{"compound": "AlNi2Lu2", "space_group": "Immm, No. 71", "system": "r2SCAN structure, axes a < b < c", "method": "PBEsol + Boltzmann transport with a constant mean free path", "remark": "not checked against measurements", "three-axis average of the transverse orbital MR at a field-mean free path product of 100 T nm [%]": 1.8, "three-axis average of the transverse orbital MR at a field-mean free path product of 1000 T nm [%]": 43, "longitudinal orbital magnetoresistance Δρ/ρ at Bℓ = 100 T nm, averaged over three axes [%]": 0.99, "longitudinal orbital magnetoresistance Δρ/ρ at Bℓ = 1000 T nm, averaged over three axes [%]": 20}
{"compound": "Zn5Y", "space_group": "P6/mmm, No. 191", "system": "r2SCAN structure", "method": "PBEsol + Boltzmann transport with a constant mean free path", "remark": "not checked against measurements", "three-axis average of the transverse orbital MR at a field-mean free path product of 100 T nm [%]": 2.2, "three-axis average of the transverse orbital MR at a field-mean free path product of 1000 T nm [%]": 48, "longitudinal orbital magnetoresistance Δρ/ρ at Bℓ = 100 T nm, averaged over three axes [%]": 1.1, "longitudinal orbital magnetoresistance Δρ/ρ at Bℓ = 1000 T nm, averaged over three axes [%]": 19}
{"compound": "hunchunite (PbAu2)", "system": "r2SCAN structure", "method": "PBEsol + Boltzmann transport with a constant mean free path", "remark": "not checked against measurements", "three-axis average of the transverse orbital MR at a field-mean free path product of 100 T nm [%]": 9.4, "three-axis average of the transverse orbital MR at a field-mean free path product of 1000 T nm [%]": 260, "longitudinal orbital magnetoresistance Δρ/ρ at Bℓ = 100 T nm, averaged over three axes [%]": 2.9, "longitudinal orbital magnetoresistance Δρ/ρ at Bℓ = 1000 T nm, averaged over three axes [%]": 21}
{"compound": "TlPd5As", "space_group": "P4/mmm, No. 123", "system": "r2SCAN structure", "method": "HSE06 + Boltzmann transport with a constant mean free path", "remark": "not checked against measurements", "three-axis average of the transverse orbital MR at a field-mean free path product of 100 T nm [%]": 1.5, "three-axis average of the transverse orbital MR at a field-mean free path product of 1000 T nm [%]": 43, "longitudinal orbital magnetoresistance Δρ/ρ at Bℓ = 100 T nm, averaged over three axes [%]": 0.34, "longitudinal orbital magnetoresistance Δρ/ρ at Bℓ = 1000 T nm, averaged over three axes [%]": 9.6}